Q: What does r²SCAN give for the (0001) surface of YCrTeO6 (P-31c)?
A: The E_ads of OH (this calculation's functional) is -0.83 eV.